Calculated properties

PBEsol on r²SCAN geometries gives Ti migration by the vacancy mechanism in Mo2C [Pbcn] (on Mo's site, paired with a vacancy of Mo, axes a < c < b) (remark: not checked against measurements; activation energies built on it missed their lab check) a migration barrier (along [100]) of 2.78 eV, a upper bound on the migration barrier (within the (010) plane) of 2.85 eV, a upper bound on the migration barrier (in all three dimensions) of 2.85 eV and a top of the highest hop in which the guest moves (above the lowest guest-vacancy pair) of 2.73 eV.
RPBE on rescaled r²SCAN geometries gives an extra C atom in amorphous Ta75Si25 (in one cell, at the most stable site, with nearby atoms Ta 2.15, Ta 2.16, Ta 2.17, Ta 2.18, Ta 2.28, Ta 2.36 Å away, without zero-point energy) (remark: not checked against measurements; the glass itself settled at a site, which makes this unsure; a most stable site has a host atom moved to another place, and a lower one may have been missed; a learned potential made the glass) a solution energy at the most stable site (per atom, from diamond) of -1.81 eV.
LAK on r²SCAN geometries predicts that a Ga atom (bonded to 4 O; 2.94 Å from the defect) at an O vacancy holding one H (charge -1; as H on metal; the missing O was bonded to 2 In, 1 Ga and 1 Zn; nearest metals Zn at 2.0 Å, In at 2.2 Å, In at 2.3 Å, Ga at 2.5 Å and Ga at 3.3 Å) in amorphous In-Ga-Zn oxide (In:Ga:Zn = 4:1:1) (remark: such values missed their lab check; a learned potential made the glass; it may ionize in a larger cell; metals trap two of the electrons, and in HSE06 such forms are almost never as stable as charge +1) has a quadrupole coupling C_Q of ⁷¹Ga of 14.3 MHz.
r2SCAN meta-GGA gives interstitial Ar diffusion in TiAlN2 [I41/amd] (resting state: Ar_N + kicked-out N) (remark: not checked against measurements; the small cell strains the interstitial, raising its energy; the small cell strains the saddle, raising its energy) a migration barrier for diffusion in three dimensions (without zero-point energy) of 2.51 eV and a migration barrier for diffusion in three dimensions (with zero-point energy) of 2.50 eV.
rev-vdW-DF2//r²SCAN+rVV10 predicts that the ligand transfer F* + HCl → Cl* + HF, which hands Cl to a top Al atom (originally bonded to 6 F) on α-AlF3(01-12) at its sixfold-coordinated site (lateral cell area of 1.92 nm²) (remark: not checked against measurements) has an energy of the most strongly bound state found (relative to the separated reactants) of -1.09 eV and a reaction energy (from the most strongly bound state found to the separated products) of 1.43 eV.
LDA on rescaled PBEsol geometries predicts that the ledge along [011] on the (100)-oriented surface of Ni [Fm-3m] (no reconstruction, monolayer-high) (remark: the same calculation in r2SCAN+rVV10 missed its lab check) has a step formation energy per length (extrapolated to an isolated step from terraces 3.7 to 13.5 Å wide) of 89.4 meV/Å.
LAK on r²SCAN geometries predicts that a Ga atom (bonded to 4 O at 1.83 to 1.89 Å) in amorphous In-Ga-Zn oxide (In:Ga:Zn = 1:4:1) (defect-free, quenched sample 7) (remark: such values missed their lab check; a learned potential made the glass) has a quadrupole coupling C_Q of ⁷¹Ga of 7.4 MHz.
harmonic transition-state theory on r²SCAN+rVV10//rev-vdW-DF2 gives the surface reaction CHCHCHCHCH_ads → CHCHCH_ads + C2H2_ads at the Co/Si-terminated (110) surface of CoSi2 (remark: the same calculation in rev-vdW-DF2 missed its lab check on barriers) a log10 of the forward rate constant in s⁻¹ (200 °C) of 5.3, a log10 of the forward rate constant in s⁻¹ (300 °C) of 6.6, a log10 of the forward rate constant in s⁻¹ (400 °C) of 7.5 and a log10 of the backward rate constant in s⁻¹ (300 °C, per site at unit coverages) of -4.2.
PBEsol on r²SCAN geometries gives vacancy-mediated Sb diffusion in NbC [Fm-3m] (on the Nb sublattice, in a pair with one Nb vacancy) (remark: not checked against measurements; the ideal crystal is unstable in this method; activation energies built on it missed their lab check) a migration barrier (in all three dimensions) of 5.06 eV and a top of the highest hop in which the guest moves (above the lowest guest-vacancy pair) of 2.65 eV.
rev-vdW-DF2//r²SCAN+rVV10 gives the ligand transfer F* + HCl → Cl* + HF, which hands Cl to the added Ga atom (originally bonded to 6 F) on (01-12) surface of GaF3 with one extra GaF3 unit (lateral cell area of 2.01 nm²) (remark: not checked against measurements; a surface atom is also pulled from its site) a reaction energy (from the separated reactants to the adsorbed products, before desorption) of -1.39 eV.
r2SCAN meta-GGA gives vacancy-mediated Sn diffusion in TaC [Fm-3m] (on the C sublattice, in a pair with one C vacancy) a Bader charge of Sn (at the transition state) of -0.26 e, a magnetic moment of Sn (at the transition state) of 0 μB, a relaxation volume (at the transition state) of 23.5 Å³, a shortest Sn-C distance (at the transition state) of 2.07 Å and a shortest Sn-Ta distance (at the transition state) of 2.51 Å.
CCSD(T)//ωB97X-D3(BJ) predicts that the protolytic elimination of HF from RuF5 + HCOOH to form Ru(HCOO)F4 in the gas phase (remark: the same calculation in ωB97M-V missed its lab check on transition metals' reaction enthalpies) has a reaction enthalpy at 298 K of -105.4 kJ/mol.
r²SCAN on r²SCAN+rVV10 geometries predicts that the reaction La-O + H2 → La-H + H-O of one molecule with one La-O bond in a-La2O3 (for one 2.44 Å bond chosen for a low-energy transition state, attacked La bonded to 6 O, leaving O bonded to 4 La at 90°, 119° and 137° to that bond) (remark: not checked against measurements; a learned potential made the glass; the search is unsure in glasses with a metal) has an energy of the molecule beside the bond before it reacts (relative to the free gas and the empty glass) of 0.13 eV.
binary-encounter-Bethe (BEB) theory on G0W0 levels//ωB97X-D3(BJ) gives gaseous Si(OH)2(OEt)2 (name: diethoxydihydroxysilane) (remark: this method missed its lab check) a peak total electron-impact ionization cross section of 21.5 Å².
RPBE gives an O vacancy near the interface of amorphous SiO2 on single-layer MoS2 (2.5 Å into the amorphous SiO2 from interface 1, total charge 0, reaction: Si-Si + HCl → Si-Cl + H-Si) (remark: one path at one site in one model; not checked against measurements) an energy of the initial state relative to the neutral site alone and HCl in the gas of 0.02 eV, an energy of the transition state relative to the neutral site alone and HCl in the gas of 1.13 eV and an energy of the final state relative to the neutral site alone and HCl in the gas of -1.60 eV.
r2SCAN meta-GGA predicts that Sb on Ge's site next to Si on Ge's site in rutile GeO2 [P42/mnm] (charge +1) has a Bader charge of O (mean over 2 atoms 1.2 Å from the defect's centre) of -1.39 e, a Bader charge of O (mean over 2 atoms 2.3 Å from the defect's centre) of -1.39 e, a Bader charge of O (mean over 2 atoms 2.5 Å from the defect's centre) of -1.29 e, a Bader charge of O (mean over 2 atoms 3.0 Å from the defect's centre) of -1.41 e, a Bader charge of O (mean over 2 atoms 3.2 Å from the defect's centre) of -1.28 e and a Bader charge of O (mean over 3 atoms 3.6 Å from the defect's centre) of -1.29 e.
PBEsol ΔSCF on r²SCAN geometries predicts that Ge on Y's site next to Zr on Y's site in cubic Y2O3 [Ia-3] (charge 0, on the Y site with 6 O at 2.28 Å and the Y site with 6 O at 2.25 to 2.33 Å, atom: Ge with 3 O at 2.00 to 2.06 Å, part of the defect) (remark: such values missed their lab check) has a core-level Ge 2p binding-energy shift (relative to Ge on Y's site at charge +1) of -1.42 eV.
DFT-LDA gives wurtzite AlN with Zn on 25% of the cation sites and Ge on 25% of the cation sites (stress-free, one quasi-random Al24Zn12Ge12N48 cell, lowest unconstrained path found for polarization reversal in 48 formula units) (remark: not checked against measurements) a switching barrier of 103.7 meV per formula unit.
rev-vdW-DF2 predicts that an ordered monolayer of the phosphonic acid C7H9O3P (R-PO(OH)2 → RPO3H* + ½ H2, R = benzyl) on clean Ta(110) (remark: this kind of calculation missed its lab check) has a packing density with the lowest energy per molecule (out of 3.72, 4.35 and 5.21) of 3.72 molecules/nm².
LAK on r²SCAN geometries gives an O atom (bonded to 1 In, 1 Ga and 1 Zn; 2.78 Å from the defect) at an O vacancy with one H 2.3 Å away (charge -1; as H on metal; the missing O was bonded to 1 In, 2 Ga and 1 Zn; the metals nearest to the vacant site are Ga at 1.6 Å, In at 1.7 Å, Ga at 2.5 Å, Zn at 2.6 Å and In at 3.7 Å) in amorphous In-Ga-Zn oxide (In:Ga:Zn = 1:2:1) (remark: such values missed their lab check; a learned potential made the glass; metals trap two of the electrons, and in HSE06 such forms are almost never as stable as charge +1) a quadrupole coupling C_Q of ¹⁷O of 3.91 MHz.
DD-PBE0 on HSE06 geometries gives N on O's site next to N on O's site in MgO [Fm-3m] (charge +3, spin 1/2, about C2v symmetry, nucleus: O with 6 Mg at 2.07 to 2.15 Å, 2.87 Å from the atom with the most spin, mean of 4 alike) an isotropic ¹⁷O hyperfine coupling a of -2.98 MHz, an axial ¹⁷O hyperfine coupling b (A∥ = a + 2b) of -1.31 MHz, a quadrupole coupling eQVzz/h of ¹⁷O of 0.46 MHz and a net spin on the atom (in its Voronoi cell) of 0.006 electrons.
r²SCAN with a full core hole predicts that an O atom (neighbours Zn at 1.80 Å (which has 3 O), Ga at 1.89 Å (4 O), Zn at 1.99 Å (5 O), Zn at 2.16 Å (4 O); 3.59 Å from the defect) at an O vacancy (charge +2; the missing O was bonded to 1 Ga and 3 Zn; nearest metals Zn at 2.5 Å, Zn at 2.7 Å, Zn at 2.8 Å, Zn at 2.9 Å and Ga at 3.0 Å) in amorphous Ga-Zn oxide (Ga:Zn = 1:2) (remark: such values missed their lab check; a learned potential made the glass; includes a lasting rearrangement of the glass) has a shift of the onset of the O K-edge absorption (relative to the same atom without the defect) of 0.13 eV and a shift of the centroid of the O K-edge absorption (relative to the same atom without the defect) of 0.11 eV.
LAK on r²SCAN geometries predicts that a Ga atom (bonded to 4 O at 1.80 to 1.93 Å) in amorphous indium gallium zinc oxide with an atomic ratio of In:Ga:Zn = 1:3:2 (quenched sample no. 6, free of defects) (remark: such values missed their lab check; a learned potential made the glass) has a quadrupole coupling C_Q of ⁷¹Ga of -20.1 MHz.
HISS predicts that a N–vacancy defect pair (N_O–V_O) in monoclinic HfO2 [P21/c] (4-fold Hf-coordinated O site (mean distance 2.20 Å) and 3-fold Hf-coordinated O site (mean distance 2.08 Å), total magnetic moment 0 μB for q = +1 and 1 μB for q = 0) (remark: this method missed its lab check) has a transition level above valence band (+1/0) of 4.68 eV and a transition level below conduction band (+1/0) of 1.90 eV.